Computed values

Compound	Space group	System	Theory	Remark	Density of states within about 0.2 eV of the Fermi level [states/eV per atom]
ZrTaC2(1 0 0)	P4/nmm	film 6.4 angstroms in thickness	DFT-HSE06	doubtful	0.425